Task: estimate the r2SCAN result for Ga3Zn4Ag [C2/m].
Answer: plasma energy ħω_p 8.43 eV, root mean square (RMS) electron velocity on the Fermi surface 12.8 ×10⁵ m/s, λ × ρ0 9.24 ×10⁻¹⁶ Ω m², lowest Drude plasma frequency 7.39 eV, maximum plasma energy ħω_p 9.02 eV and best-axis ρλ 8.24 ×10⁻¹⁶ Ω m²

Task: estimate the r2SCAN result for RbInHfF6 [P-31c].
Answer: F-site Vzz 3.11 ×10²¹ V/m² and ηQ(F) 0.60